Calculated properties

Zr-Co-Ag compound Zr4CoAg [P4/mcc], (101) slab, 6.2 Å thick film by r2SCAN → theoretical band gap Eg 0.00 eV
cadmium carbodiimide [R-3m], substitutional zirconium impurity at the cadmium site (Zr(Cd)), substituted fraction x = 1/8 by optB86b-vdW (remark: doubtful: it includes the strain energy of another functional's geometry) → substitutional energy -1.64 eV
Ca2CdAs2 (calcium cadmium arsenide) [Cmc2_1] by HSE06 → E_form -1.05 eV per atom
Mg-Zr-Rh compound MgZrRh [P4/nmm], substitutional lead impurity at the magnesium site (Pb(Mg)), substituted fraction x = 1/18 by HSE06 → mean density of states in a window of roughly ±0.4 eV centred on EF 0.432 states/eV per atom
Sc2TiAs3 (scandium titanium arsenide) [I4/mmm], (110) slab, 8.0 Å thick film by r2SCAN → theoretical band gap Eg 0.00 eV
Ca-Ru-Cu-Zn compound Ca2RuCuZn6 [C2/m] by MS-B86bl (remark: doubtful: it includes the strain energy of another functional's geometry) → E_form -0.10 eV per atom
CaMnF6 (calcium manganese fluoride) [C2/m], (100) slab, 11.7 Å thick film by HSEsol (remark: doubtful: it includes the strain energy of another functional's geometry) → surface energy σ 0.32 J/m²
copper germanium selenide [Cmc2_1] by PBEsol → B0 70 GPa
fully lithiated graphite (LiC6) by r2SCAN → E_form -0.13 eV per atom
LaCrAs2 (lanthanum chromium arsenide) [R-3m], (11-20) slab, 8.0 Å thick film by MACE-MPA-0 (machine-learned potential) → surface energy σ 0.94 J/m²
Nb2Mo2C3 (niobium molybdenum carbide) [C2/m], substitutional titanium impurity at the niobium site (Ti(Nb)), substituted fraction x = 1/8 by PET-MAD-S 1.6 (machine-learned potential) → substitutional energy -0.86 eV
delta-strontium metasilicate, substitutional potassium impurity at the strontium site (K(Sr)) (site 3 of 3), substituted fraction x = 1/6 by r2SCAN+rVV10 → net spin magnetisation per cell 1 μ_B, maximum local spin moment 0.270 μ_B